{"compound": "amorphous Ga-Zn oxide (Ga:Zn = 1:5)", "system": "Zn atom (bonded to 4 O; 2.44 Å from the defect) at interstitial H (charge +1; as a hydroxyl; nearest metals Ga at 2.4 Å, Zn at 2.4 Å, Zn at 2.5 Å, Ga at 2.6 Å and Zn at 2.7 Å)", "method": "r²SCAN", "remark": "not checked against measurements; a learned potential made the glass; without the cell's charged background, about 0.2 eV higher per unit of positive charge; with the core hole its sign may differ", "initial-state contribution to the Zn 1s binding energy shift from the average over Zn atoms in the defect-free film [eV]": 0.10, "Zn 1s binding energy shift in the initial-state approximation, relative to the same atom without the defect [eV]": 0.16}
{"compound": "amorphous GaZnO_x (Ga/Zn = 1/1)", "system": "Zn atom (bonded to 3 O; to 5 O without the defect; 2.79 Å from the defect) at an O vacancy holding two H (charge +2; as one H on metal and a hydroxyl; the missing O was bonded to 2 Ga and 1 Zn; nearest metals Ga at 1.8 Å, Zn at 2.2 Å, Ga at 2.9 Å, Zn at 3.1 Å and Ga at 3.2 Å)", "method": "r²SCAN", "remark": "not checked against measurements; a learned potential made the glass; without the cell's charged background, about 0.2 eV higher per unit of positive charge; with the core hole its sign may differ", "initial-state contribution to the Zn 1s binding energy shift from the average over Zn atoms in the defect-free film [eV]": 1.15, "Zn 1s binding energy shift in the initial-state approximation, relative to the same atom without the defect [eV]": 1.04}
{"compound": "amorphous InGaZnO_x (In/Ga/Zn molar ratio 2/3/1)", "system": "Zn atom (bonded to 5 O; 3.81 Å from the defect) at interstitial H (charge -1; as H on metal; nearest metals Zn at 1.6 Å, Zn at 1.8 Å, In at 2.6 Å, Ga at 3.1 Å and Ga at 3.4 Å)", "method": "r²SCAN", "remark": "not checked against measurements; a learned potential made the glass; usually not the lowest form at this charge; includes a lasting rearrangement of the glass; without the cell's charged background, about 0.2 eV higher per unit of positive charge; with the core hole its sign may differ", "initial-state contribution to the Zn 1s binding energy shift from the average over Zn atoms in the defect-free film [eV]": 0.20, "Zn 1s binding energy shift in the initial-state approximation, relative to the same atom without the defect [eV]": -0.13}
{"compound": "amorphous GaZnO_x (Ga/Zn = 2/1)", "system": "Zn atom (bonded to 5 O; 3.06 Å from the defect) at an O vacancy (charge 0; the missing O was bonded to 2 Ga and 1 Zn; nearest metals Ga at 1.4 Å, Ga at 1.5 Å, Zn at 2.1 Å, Zn at 3.1 Å and Ga at 3.1 Å)", "method": "r²SCAN", "remark": "not checked against measurements; a learned potential made the glass; with the core hole its sign may differ", "initial-state contribution to the Zn 1s binding energy shift from the average over Zn atoms in the defect-free film [eV]": -0.17, "Zn 1s binding energy shift in the initial-state approximation, relative to the same atom without the defect [eV]": -0.05}
{"compound": "amorphous InZnO_x (In/Zn = 1/2)", "system": "Zn atom (bonded to 4 O; 3.78 Å from the defect) at interstitial H (charge -1; as a hydroxyl; nearest metals Zn at 2.5 Å, Zn at 2.6 Å, Zn at 2.6 Å, In at 2.7 Å and In at 2.7 Å)", "method": "r²SCAN", "remark": "not checked against measurements; a learned potential made the glass; it may ionize in a larger cell; metals trap two of the electrons, and in HSE06 such forms are almost never as stable as charge +1; includes a lasting rearrangement of the glass; without the cell's charged background, about 0.2 eV higher per unit of positive charge; with the core hole its sign may differ", "initial-state contribution to the Zn 1s binding energy shift from the average over Zn atoms in the defect-free film [eV]": 0.15, "Zn 1s binding energy shift in the initial-state approximation, relative to the same atom without the defect [eV]": 0.10}
{"compound": "amorphous InGaZnO_x (In/Ga/Zn molar ratio 2/1/3)", "system": "Zn atom (bonded to 3 O and 1 H; to 4 O without the defect; 1.51 Å from the defect) at an O vacancy holding one H (charge -1; as H on metal; the missing O was bonded to 2 In and 2 Zn; nearest metals Zn at 1.5 Å, In at 1.7 Å, Zn at 2.1 Å, In at 2.5 Å and In at 3.5 Å)", "method": "r²SCAN", "remark": "not checked against measurements; a learned potential made the glass; it may ionize in a larger cell; metals trap two of the electrons, and in HSE06 such forms are almost never as stable as charge +1; without the cell's charged background, about 0.2 eV higher per unit of positive charge; with the core hole its sign may differ", "initial-state contribution to the Zn 1s binding energy shift from the average over Zn atoms in the defect-free film [eV]": 0.48, "Zn 1s binding energy shift in the initial-state approximation, relative to the same atom without the defect [eV]": 0.64}
{"compound": "amorphous InZnO_x (In/Zn = 1/5)", "system": "Zn atom (bonded to 5 O; to 4 O without the defect; 3.97 Å from the defect) at an O vacancy (charge +2; the missing O was bonded to 2 In and 2 Zn; nearest metals Zn at 2.3 Å, Zn at 2.4 Å, In at 2.4 Å, In at 2.7 Å and Zn at 2.9 Å)", "method": "r²SCAN", "remark": "not checked against measurements; a learned potential made the glass; without the cell's charged background, about 0.2 eV higher per unit of positive charge; with the core hole its sign may differ", "initial-state contribution to the Zn 1s binding energy shift from the average over Zn atoms in the defect-free film [eV]": 0.48, "Zn 1s binding energy shift in the initial-state approximation, relative to the same atom without the defect [eV]": -0.01}
{"compound": "amorphous InGaZnO_x (In/Ga/Zn molar ratio 1/1/2)", "system": "Zn atom (neighbours O at 1.88, 1.89 and 1.95 Å; nearest metal In at 2.95 Å; 2.12 Å from the defect) at an O vacancy (charge +2; the missing O was bonded to 1 Ga and 3 Zn; nearest metals Zn at 2.1 Å, Zn at 2.3 Å, Ga at 2.9 Å, Zn at 2.9 Å and Zn at 3.4 Å)", "method": "r²SCAN", "remark": "not checked against measurements; a learned potential made the glass; without the cell's charged background, about 0.2 eV higher per unit of positive charge; with the core hole its sign may differ", "initial-state contribution to the Zn 1s binding energy shift from the average over Zn atoms in the defect-free film [eV]": 0.87, "Zn 1s binding energy shift in the initial-state approximation, relative to the same atom without the defect [eV]": 0.74}
{"compound": "amorphous In-Ga-Zn oxide (In:Ga:Zn = 1:1:4)", "system": "Zn atom (bonded to 4 O; 3.11 Å from the defect) at an O vacancy holding one H (charge +1; as H on metal; the missing O was bonded to 2 In and 2 Zn; nearest metals In at 1.9 Å, Zn at 2.0 Å, Zn at 2.2 Å, In at 3.0 Å and Ga at 3.0 Å)", "method": "r²SCAN", "remark": "not checked against measurements; a learned potential made the glass; without the cell's charged background, about 0.2 eV higher per unit of positive charge; with the core hole its sign may differ", "initial-state contribution to the Zn 1s binding energy shift from the average over Zn atoms in the defect-free film [eV]": 0.00, "Zn 1s binding energy shift in the initial-state approximation, relative to the same atom without the defect [eV]": 0.07}
{"compound": "amorphous In-Zn oxide (In:Zn = 2:1)", "system": "Zn atom (bonded to 4 O; to 5 O without the defect; 2.87 Å from the defect) at interstitial H (charge -1; as H on metal; nearest metals In at 1.8 Å, In at 2.0 Å, Zn at 2.9 Å, Zn at 3.1 Å and In at 3.4 Å)", "method": "r²SCAN", "remark": "not checked against measurements; a learned potential made the glass; usually not the lowest form at this charge; without the cell's charged background, about 0.2 eV higher per unit of positive charge; with the core hole its sign may differ", "initial-state contribution to the Zn 1s binding energy shift from the average over Zn atoms in the defect-free film [eV]": 0.17, "Zn 1s binding energy shift in the initial-state approximation, relative to the same atom without the defect [eV]": -0.05}
{"compound": "amorphous GaZnO_x (Ga/Zn = 1/2)", "system": "Zn atom (bonded to 3 O; to 4 O without the defect; 1.85 Å from the defect) at an O vacancy (charge +2; the missing O was bonded to 3 Zn; nearest metals Zn at 1.8 Å, Zn at 1.9 Å, Ga at 3.0 Å, Ga at 3.1 Å and Ga at 3.2 Å)", "method": "r²SCAN", "remark": "not checked against measurements; a learned potential made the glass; includes a lasting rearrangement of the glass; without the cell's charged background, about 0.2 eV higher per unit of positive charge; with the core hole its sign may differ", "initial-state contribution to the Zn 1s binding energy shift from the average over Zn atoms in the defect-free film [eV]": 0.62, "Zn 1s binding energy shift in the initial-state approximation, relative to the same atom without the defect [eV]": 0.90}
{"compound": "amorphous InGaZnO_x (In/Ga/Zn molar ratio 1/2/1)", "system": "Zn atom (bonded to 5 O; 3.99 Å from the defect) at interstitial H (charge +1; as a hydroxyl; nearest metals Ga at 2.5 Å, Ga at 2.5 Å, Zn at 2.9 Å, In at 3.0 Å and In at 4.0 Å)", "method": "r²SCAN", "remark": "not checked against measurements; a learned potential made the glass; includes a lasting rearrangement of the glass; without the cell's charged background, about 0.2 eV higher per unit of positive charge; with the core hole its sign may differ", "initial-state contribution to the Zn 1s binding energy shift from the average over Zn atoms in the defect-free film [eV]": -0.33, "Zn 1s binding energy shift in the initial-state approximation, relative to the same atom without the defect [eV]": 0.14}
{"compound": "amorphous InGaZnO_x (In/Ga/Zn molar ratio 5/1/6)", "system": "Zn atom (bonded to 4 O; 3.66 Å from the defect) at an O vacancy with one H 2.5 Å away (charge -1; as H on metal; the missing O was bonded to 3 In; the metals nearest to the vacant site are In at 1.9 Å, In at 2.2 Å, In at 2.4 Å, In at 2.5 Å and Ga at 3.6 Å)", "method": "r²SCAN", "remark": "not checked against measurements; a learned potential made the glass; it may ionize in a larger cell; metals trap two of the electrons, and in HSE06 such forms are almost never as stable as charge +1; includes a lasting rearrangement of the glass; without the cell's charged background, about 0.2 eV higher per unit of positive charge; with the core hole its sign may differ", "initial-state contribution to the Zn 1s binding energy shift from the average over Zn atoms in the defect-free film [eV]": 0.01, "Zn 1s binding energy shift in the initial-state approximation, relative to the same atom without the defect [eV]": -0.02}
{"compound": "amorphous InGaZnO_x (In/Ga/Zn molar ratio 1/3/2)", "system": "Zn atom (bonded to 4 O; to 5 O without the defect; 2.27 Å from the defect) at an O vacancy holding one H (charge +1; as H on metal; the missing O was bonded to 2 Ga and 2 Zn; nearest metals Zn at 1.7 Å, Ga at 1.9 Å, Ga at 2.3 Å, Zn at 2.4 Å and Ga at 3.4 Å)", "method": "r²SCAN", "remark": "not checked against measurements; a learned potential made the glass; without the cell's charged background, about 0.2 eV higher per unit of positive charge; with the core hole its sign may differ", "initial-state contribution to the Zn 1s binding energy shift from the average over Zn atoms in the defect-free film [eV]": 0.65, "Zn 1s binding energy shift in the initial-state approximation, relative to the same atom without the defect [eV]": 0.34}
{"compound": "amorphous InGaZnO_x (In/Ga/Zn molar ratio 1/4/1)", "system": "Zn atom (with a share of the trapped electrons; neighbours O at 1.98 and 2.07 Å; nearest metal Ga at 2.47 Å; 1.25 Å from the defect) at an O vacancy (charge 0; the missing O was bonded to 2 Ga and 1 Zn; nearest metals Zn at 1.3 Å, Ga at 1.5 Å, Ga at 2.9 Å, Ga at 3.2 Å and Ga at 3.3 Å)", "method": "r²SCAN", "remark": "not checked against measurements; a learned potential made the glass; with the core hole its sign may differ", "initial-state contribution to the Zn 1s binding energy shift from the average over Zn atoms in the defect-free film [eV]": 0.96, "Zn 1s binding energy shift in the initial-state approximation, relative to the same atom without the defect [eV]": 0.72}
{"compound": "amorphous In-Ga-Zn oxide (In:Ga:Zn = 3:1:2)", "system": "Zn atom (bonded to 4 O; 3.93 Å from the defect) at interstitial H (charge +1; as a hydroxyl; nearest metals In at 2.4 Å, In at 2.4 Å, Ga at 2.4 Å, Zn at 2.6 Å and Zn at 3.2 Å)", "method": "r²SCAN", "remark": "not checked against measurements; a learned potential made the glass; without the cell's charged background, about 0.2 eV higher per unit of positive charge; with the core hole its sign may differ", "initial-state contribution to the Zn 1s binding energy shift from the average over Zn atoms in the defect-free film [eV]": 0.30, "Zn 1s binding energy shift in the initial-state approximation, relative to the same atom without the defect [eV]": 0.04}
{"compound": "amorphous In-Zn oxide (In:Zn = 1:1)", "system": "Zn atom (bonded to 3 O; to 4 O without the defect; 1.99 Å from the defect) at an O vacancy (charge 0; the missing O was bonded to 1 In and 3 Zn; nearest metals In at 1.9 Å, Zn at 2.0 Å, Zn at 2.3 Å, Zn at 2.4 Å and In at 2.9 Å)", "method": "r²SCAN", "remark": "not checked against measurements; a learned potential made the glass; it may ionize in a larger cell; with the core hole its sign may differ", "initial-state contribution to the Zn 1s binding energy shift from the average over Zn atoms in the defect-free film [eV]": 0.56, "Zn 1s binding energy shift in the initial-state approximation, relative to the same atom without the defect [eV]": 0.68}
{"compound": "amorphous In-Ga-Zn oxide (In:Ga:Zn = 1:3:6)", "system": "Zn atom (bonded to 4 O; 3.56 Å from the defect) at an O vacancy holding two H (charge +2; as one H on metal and a hydroxyl; the missing O was bonded to 4 Zn; nearest metals Zn at 1.8 Å, Zn at 2.1 Å, Zn at 2.7 Å, Zn at 2.9 Å and Ga at 3.5 Å)", "method": "r²SCAN", "remark": "not checked against measurements; a learned potential made the glass; without the cell's charged background, about 0.2 eV higher per unit of positive charge; with the core hole its sign may differ", "initial-state contribution to the Zn 1s binding energy shift from the average over Zn atoms in the defect-free film [eV]": -0.37, "Zn 1s binding energy shift in the initial-state approximation, relative to the same atom without the defect [eV]": 0.05}
{"compound": "amorphous InZnO_x (In/Zn = 1/3)", "system": "Zn atom (bonded to 4 O; 2.59 Å from the defect) at an O vacancy with one H 4.1 Å away (charge -1; as H on metal; the missing O was bonded to 1 In and 3 Zn; the metals nearest to the vacant site are In at 1.4 Å, Zn at 1.8 Å, Zn at 2.1 Å, Zn at 2.7 Å and Zn at 3.3 Å)", "method": "r²SCAN", "remark": "not checked against measurements; a learned potential made the glass; it may ionize in a larger cell; metals trap two of the electrons, and in HSE06 such forms are almost never as stable as charge +1; without the cell's charged background, about 0.2 eV higher per unit of positive charge; with the core hole its sign may differ", "initial-state contribution to the Zn 1s binding energy shift from the average over Zn atoms in the defect-free film [eV]": -0.28, "Zn 1s binding energy shift in the initial-state approximation, relative to the same atom without the defect [eV]": -0.36}
{"compound": "amorphous InGaZnO_x (In/Ga/Zn molar ratio 2/1/2)", "system": "Zn atom (bonded to 4 O; 2.45 Å from the defect) at an O vacancy (charge +2; the missing O was bonded to 1 In and 3 Zn; nearest metals Zn at 1.9 Å, Zn at 2.4 Å, Zn at 2.4 Å, In at 2.6 Å and Zn at 3.1 Å)", "method": "r²SCAN", "remark": "not checked against measurements; a learned potential made the glass; without the cell's charged background, about 0.2 eV higher per unit of positive charge; with the core hole its sign may differ", "initial-state contribution to the Zn 1s binding energy shift from the average over Zn atoms in the defect-free film [eV]": 0.34, "Zn 1s binding energy shift in the initial-state approximation, relative to the same atom without the defect [eV]": 0.16}
{"compound": "amorphous In-Ga-Zn oxide (In:Ga:Zn = 3:1:1)", "system": "Zn atom (with a share of the trapped electrons; neighbours O at 2.07, 2.14, 2.19 and 2.27 Å; nearest metal Zn at 2.73 Å; 1.46 Å from the defect) at an O vacancy (charge 0; the missing O was bonded to 2 In and 2 Zn; nearest metals Zn at 1.4 Å, Zn at 1.5 Å, In at 2.4 Å, In at 2.6 Å and Zn at 3.6 Å)", "method": "r²SCAN", "remark": "not checked against measurements; a learned potential made the glass; with the core hole its sign may differ", "initial-state contribution to the Zn 1s binding energy shift from the average over Zn atoms in the defect-free film [eV]": 1.04, "Zn 1s binding energy shift in the initial-state approximation, relative to the same atom without the defect [eV]": 1.09}
{"compound": "amorphous InZnO_x (In/Zn = 5/1)", "system": "Zn atom (bonded to 5 O; to 4 O without the defect; 2.47 Å from the defect) at interstitial H (charge -1; as a hydroxyl; nearest metals In at 2.4 Å, Zn at 2.5 Å, In at 2.7 Å, In at 2.9 Å and In at 2.9 Å)", "method": "r²SCAN", "remark": "not checked against measurements; a learned potential made the glass; it may ionize in a larger cell; metals trap two of the electrons, and in HSE06 such forms are almost never as stable as charge +1; without the cell's charged background, about 0.2 eV higher per unit of positive charge; with the core hole its sign may differ", "initial-state contribution to the Zn 1s binding energy shift from the average over Zn atoms in the defect-free film [eV]": -0.01, "Zn 1s binding energy shift in the initial-state approximation, relative to the same atom without the defect [eV]": -0.04}
{"compound": "glassy InGaZnO4", "system": "Zn atom (bonded to 4 O; 2.63 Å from the defect) at an O vacancy holding one H (charge -1; as H on metal; the missing O was bonded to 1 In and 2 Ga; nearest metals Ga at 1.7 Å, Ga at 1.8 Å, In at 2.4 Å, Zn at 2.8 Å and Zn at 3.2 Å)", "method": "r²SCAN", "remark": "not checked against measurements; a learned potential made the glass; metals trap two of the electrons, and in HSE06 such forms are almost never as stable as charge +1; without the cell's charged background, about 0.2 eV higher per unit of positive charge; with the core hole its sign may differ", "initial-state contribution to the Zn 1s binding energy shift from the average over Zn atoms in the defect-free film [eV]": -0.08, "Zn 1s binding energy shift in the initial-state approximation, relative to the same atom without the defect [eV]": -0.14}
{"compound": "amorphous InGaZnO_x (In/Ga/Zn molar ratio 10/1/1)", "system": "Zn atom (neighbours O at 1.93, 1.93, 1.96 and 2.08 Å; nearest metal In at 2.95 Å; 2.21 Å from the defect) at an O vacancy (charge +2; the missing O was bonded to 3 In and 1 Zn; nearest metals In at 2.0 Å, Zn at 2.2 Å, In at 2.2 Å, In at 2.9 Å and Zn at 3.1 Å)", "method": "r²SCAN", "remark": "not checked against measurements; a learned potential made the glass; includes a lasting rearrangement of the glass; without the cell's charged background, about 0.2 eV higher per unit of positive charge; with the core hole its sign may differ", "initial-state contribution to the Zn 1s binding energy shift from the average over Zn atoms in the defect-free film [eV]": 0.35, "Zn 1s binding energy shift in the initial-state approximation, relative to the same atom without the defect [eV]": 0.55}